interstitial hydrogen near the interfaces of SiO2 with the two polar faces of Al0.25Ga0.75N, 0.0 Å into the amorphous SiO2 from interface 2, the N face, (000-1), of Al0.25Ga0.75N against SiO2, bonded to 1 O at charge +1, bonded to 1 N at charge -1 / HISS (remark: one site in one model; the H stays a proton, with its electrons on the stack's own atoms; its depth differs with its charge; the same calculation in HSE06 missed its lab check) / Hubbard U of the defect level, U_eff, with q = 0 as the middle charge state: -0.02 eV
aqueous species Sr(C4H4O6)(OH)(H2O)5⁻, distorted pentagonal bipyramidal, singlet, ligand bound by 1 carboxyl O, protonated at alcohol O ×2; ligand, in any protonation state: L-tartrate / B3LYP-D4/C-PCM with no outer waters / bond length r(O-H) at the H bearing the most positive charge: 0.970 Å / vibrational ZPE: 575.9 kJ/mol / coordination number of Sr: 7
zinc-blende SiGe, fluorine interstitial complexed with an oxygen interstitial, an ordered alloy, charge 0, spin 1/2, about Cs symmetry, nucleus: O with 1 Si at 1.62 Å and 1 Ge at 1.86 Å, part of the defect, 2.61 Å from the atom with the most spin / hybrid DFT (HSE06) (remark: this charge is never the stable one; sensitive to the k-mesh) / a_iso(¹⁷O): -59.1 MHz / ¹⁷O dipolar hyperfine coupling T (A∥ = a_iso + 2T): -5.38 MHz / nuclear quadrupole coupling constant of ¹⁷O: -5.54 MHz / η: 0.56 / net spin within the atom's Voronoi cell: 0.049 electrons / local s-channel spin population (PAW-sphere projection): 0.007 electrons
IrSi (Pnma), Nb migration by the vacancy mechanism, on Ir's site, paired with a vacancy of Ir, axes b < a < c / DFT (r2SCAN) (remark: this method missed its lab check; an upper bound) / extrinsic diffusion activation energy (fixed vacancy concentration): 2.93 eV